We ran DFT-r2SCAN on an O atom (bonded to 4 In; 3.58 Å from the defect) at an O vacancy (charge 0; the missing O was bonded to 1 In, 1 Ga and 1 Zn; nearest metals In at 1.8 Å, Zn at 1.9 Å, Ga at 2.3 Å, In at 2.9 Å and In at 3.5 Å) in amorphous InGaZnO4 (remark: not checked against measurements; a learned potential made the glass; with the core hole its sign may differ) and found that its initial-state O 1s binding-energy shift (relative to its element's mean in the defect-free film) is 0.42 eV and its initial-state O 1s binding-energy shift (relative to the same atom without the defect) is 0.01 eV.
When an O atom (bonded to 4 In; 3.58 Å from the defect) at an O vacancy holding one H (charge -1; as H on metal; the missing O was bonded to 2 In, 1 Ga and 1 Zn; nearest metals Zn at 1.8 Å, In at 1.8 Å, Zn at 2.5 Å, In at 2.7 Å and In at 3.5 Å) in amorphous 4:1:1 indium-gallium-zinc oxide is calculated with DFT-r2SCAN (remark: not checked against measurements; a learned potential made the glass; it may ionize in a larger cell; metals trap two of the electrons, and in HSE06 such forms are almost never as stable as charge +1; without the cell's charged background, about 0.2 eV higher per unit of positive charge; with the core hole its sign may differ), the initial-state O 1s binding-energy shift (relative to its element's mean in the defect-free film) is -0.20 eV and the initial-state O 1s binding-energy shift (relative to the same atom without the defect) is 0.11 eV.
We ran DFT-r2SCAN on an O atom (bonded to 3 Ga; 2.99 Å from the defect) at an O vacancy holding one H (charge +1; as H on metal; the missing O was bonded to 3 Ga; nearest metals Ga at 1.8 Å, Ga at 1.8 Å, Ga at 2.6 Å, Ga at 3.1 Å and Ga at 3.4 Å) in amorphous Ga2O3 (remark: not checked against measurements; a learned potential made the glass; without the cell's charged background, about 0.2 eV higher per unit of positive charge; with the core hole its sign may differ) and found that its initial-state O 1s binding-energy shift (relative to its element's mean in the defect-free film) is 0.29 eV and its initial-state O 1s binding-energy shift (relative to the same atom without the defect) is 0.15 eV.